DFT results

DFT (r2SCAN) run on Al4Mg3N10Si3 (P1) finished: net spin moment = 0.0 μB per atom
DFT (r2SCAN) run on thulium manganese gallium germanide TmMn6GaGe5 (I-4m2) (remark: 4f moments left out) finished: net spin moment = 0.0 μB per atom
DFT (r2SCAN) run on PbIBr (Pnma) finished: net spin moment = 0.0 μB per atom
DFT (r2SCAN) run on cobalt chromium vanadium oxide CoCrVO7 (P1) finished: net spin moment = 0.0 μB per atom
DFT (PBE) run on Cs3MnBr5 (I4/mcm) finished: net spin moment = 0.0 μB per atom
r2SCAN+rVV10 run on actinium thorium sulfide AcThS3 (Pnma) finished: net spin moment = 0.0 μB per atom
r2SCAN+U run on rubidium sodium nickel fluoride Rb2NaNiF6 (I4/mmm) (remark: the magnetic order is undecided) finished: net spin moment = 0.1 μB per atom
DFT (r2SCAN) run on Tm4N2S3 (C2/m) (remark: 4f moments left out) finished: net spin moment = 0.0 μB per atom
r2SCAN+rVV10 run on RbFeBeAs2 (Pmmn) finished: net spin moment = 0.0 μB per atom
r2SCAN+U run on zinc iron oxide Zn2FeO3 (I-4m2) finished: net spin moment = 0.0 μB per atom
r2SCAN+U run on Ni4PdO5 (I4/m) finished: net spin moment = 0.0 μB per atom
r2SCAN+U run on CdMn3O4 (P63mc) finished: net spin moment = 0.0 μB per atom
DFT (PBE) run on hercynite (iron aluminate) finished: net spin moment = 0.0 μB per atom
r2SCAN+U run on K2NiPtO6 (C2/c) finished: net spin moment = 0.0 μB per atom
DFT (PBE) run on B2Cr3O8 (R-3m) finished: net spin moment = 0.0 μB per atom
DFT (PBE) run on Cr2Os intermetallic (Fd-3m) finished: net spin moment = 0.0 μB per atom